Simulation summary

formula, space group, system, theory, remark, result
MnNiAl2, P4/mmm, -, HSE12, doubtful, atomic volume 13.8 Å^3/atom
TaSn, I4/mmm, -, r²SCAN, -, average DOS within approximately ±0.2 eV of the Fermi level 0.717 states/eV per atom; mean Fermi speed 3.961 10⁵ m/s
Hg2Zn3Se5, R3m, -, HSE06, -, theoretical smallest direct gap 0.698 eV
MgZnS2, P3m1, -, GGA-PBEsol, without LO-TO splitting, highest-frequency Γ mode without LO–TO splitting 364 cm^-1
La3Fe2Co6Ni, R-3m, -, PET-OMat-S (machine-learned potential), -, ΔH_f -0.07 eV atom⁻¹
Fe2CoPt8, C2/m, -, SevenNet-l3i5 (machine-learned potential), doubtful: it relaxed to a cell whose proportions differ from the given one's by over 8%, atomic volume 14.4 Å^3/atom
GeSi2, P3m1, -, GFN1-xTB (tight binding), -, atomic volume 22.7 Å^3/atom
calcium hydride, Fm-3m, -, r²SCAN, -, median photon energy of the optical transitions 6.759 eV; energy difference ΔE with respect to the P63/mmc phase -35.14 meV atom⁻¹
BaSrZn2, R3m, -, GGA-PBEsol, -, average DOS within approximately ±0.2 eV of the Fermi level 0.872 states/eV per atom; mean Fermi speed 2.684 10⁵ m/s; G_Hill 7.76 GPa; Young's modulus E in the Hill approximation 20.19 GPa; second-order elastic constant C11 40.61 GPa; second-order elastic constant C12 13.93 GPa
UGeS, P4/nmm, -, MACE-MPA-0 (machine-learned potential), -, G_Hill 67.35 GPa; Young's modulus E in the Hill approximation 160.3 GPa; second-order elastic constant C11 175.5 GPa; second-order elastic constant C12 95.38 GPa; second-order elastic constant C13 25.18 GPa; second-order elastic constant C33 151.6 GPa
Sc2SbPO6, R3m, -, HSE06, -, theoretical smallest direct gap 4.498 eV
Sc2Ni9Ga, P4/mmm, -1.2% biaxial strain parallel to (001), HSE06, "doubtful: the cells may be in different spin or electronic states, so their differences needn't come from the stated change", average DOS within approximately ±0.4 eV of the Fermi level 0.305 states/eV per atom; spin polarization around the Fermi energy -39.56 %; largest single-site spin moment (m_max) 0.580 μ_B; strain energy per atom 2.040 meV atom⁻¹; mean in-plane stress σ_∥ (positive = tensile) -2.146 GPa